Within GGA-PBE, MgSiN$_2$ (magnesium silicon nitride) in P3m1, trigonal (constrained to the MgGeN$_2$ lattice) is found to have a lowest Γ-point phonon frequency excluding acoustic modes (imaginary reported as negative) of 222.3 cm⁻¹.